Computed values

Task: estimate the DFT-r2SCAN result for HfCu [P4/nmm].
Answer: states at the Fermi level per eV per atom of its element (Hf 5d) 0.69 and states at the Fermi level per eV per atom of its element (Cu 3d) 0.054

Q: What does r2SCAN+U give for Sr<sub>3</sub>LaFe<sub>4</sub>O<sub>12</sub> [Im-3m]?
A: The states at the Fermi level per eV per atom of its element (Sr 4d) is 0.001, the states at the Fermi level per eV per atom of its element (La 5d) is 0.002, the states at the Fermi level per eV per atom of its element (La 4f) is 0.002, the states at the Fermi level per eV per atom of its element (Fe 3d) is 0.13 and the states at the Fermi level per eV per atom of its element (O 2p) is 0.14.

Task: estimate the DFT-r2SCAN result for Cu2PtGa [F-43m].
Answer: states at the Fermi level per eV per atom of its element (Cu 3d) 0.11, states at the Fermi level per eV per atom of its element (Pt 5d) 0.29, states at the Fermi level per eV per atom of its element (Ga 4s) 0.076 and states at the Fermi level per eV per atom of its element (Ga 4p) 0.39

Q: What does DFT-r2SCAN give for MgPd<sub>6</sub>Cu [P4/mmm]?
A: The states at the Fermi level per eV per atom of its element (Pd 4d) is 1.18 and the states at the Fermi level per eV per atom of its element (Cu 3d) is 0.23.

Q: What does DFT-r2SCAN give for Ca<sub>2</sub>Cu<sub>4</sub>Ga<sub>3</sub>Sn [P-4m2]?
A: The states at the Fermi level per eV per atom of its element (Ca 3d) is 0.40, the states at the Fermi level per eV per atom of its element (Cu 3d) is 0.10, the states at the Fermi level per eV per atom of its element (Ga 4s) is 0.049, the states at the Fermi level per eV per atom of its element (Ga 4p) is 0.53, the states at the Fermi level per eV per atom of its element (Sn 5s) is 0.051 and the states at the Fermi level per eV per atom of its element (Sn 5p) is 0.31.

Q: What does DFT-r2SCAN give for CuAl [C2/m]?
A: The states at the Fermi level per eV per atom of its element (Cu 3d) is 0.077 and the states at the Fermi level per eV per atom of its element (Al 3p) is 0.17.

Task: estimate the DFT-r2SCAN result for Y<sub>4</sub>Ni<sub>2</sub>In<sub>5</sub> [P2/m].
Answer: states at the Fermi level per eV per atom of its element (Y 4d) 0.79, states at the Fermi level per eV per atom of its element (Ni 3d) 0.30, states at the Fermi level per eV per atom of its element (In 5s) 0.036 and states at the Fermi level per eV per atom of its element (In 5p) 0.40

Q: What does DFT-r2SCAN give for Sc<sub>3</sub>CSe<sub>2</sub> [Immm]?
A: The states at the Fermi level per eV per atom of its element (Sc 3d) is 0.59, the states at the Fermi level per eV per atom of its element (C 2p) is 0.056 and the states at the Fermi level per eV per atom of its element (Se 4p) is 0.051.

Q: What does r2SCAN+U give for CoRhNbO<sub>6</sub> [P4<sub>2</sub>nm]?
A: The states at the Fermi level per eV per atom of its element (Co 3d) is 0.043, the states at the Fermi level per eV per atom of its element (Rh 4d) is 0.26, the states at the Fermi level per eV per atom of its element (Nb 4d) is 0.022 and the states at the Fermi level per eV per atom of its element (O 2p) is 0.043.

Q: What does DFT-r2SCAN give for NiPdCu<sub>2</sub> [P4/mmm]?
A: The states at the Fermi level per eV per atom of its element (Ni 3d) is 1.35, the states at the Fermi level per eV per atom of its element (Pd 4d) is 0.18 and the states at the Fermi level per eV per atom of its element (Cu 3d) is 0.22.

Task: estimate the DFT-r2SCAN result for HfTiNbPt [P4mm].
Answer: states at the Fermi level per eV per atom of its element (Hf 5d) 0.61, states at the Fermi level per eV per atom of its element (Ti 3d) 0.95, states at the Fermi level per eV per atom of its element (Nb 4d) 0.93 and states at the Fermi level per eV per atom of its element (Pt 5d) 0.18

Q: What does DFT-r2SCAN give for Ba2MgGa3Ge4 [P-4m2]?
A: The states at the Fermi level per eV per atom of its element (Ba 5d) is 0.18, the states at the Fermi level per eV per atom of its element (Ga 4s) is 0.089, the states at the Fermi level per eV per atom of its element (Ga 4p) is 0.18, the states at the Fermi level per eV per atom of its element (Ge 4s) is 0.046 and the states at the Fermi level per eV per atom of its element (Ge 4p) is 0.25.